sphalerite-type cadmium(II) telluride, H interstitial (H_{i}), charge -1, atom: Cd with 1 H at 1.95 Å, 4 Te at 2.84 to 3.33 Å and 1 Cd at 3.35 Å, 2.0 Å from the defect by PBEsol ΔSCF on r2SCAN geometries (remark: such values missed their lab check, which had only other elements) => core-level Cd 3d binding-energy shift (relative to the perfect crystal) -0.58 eV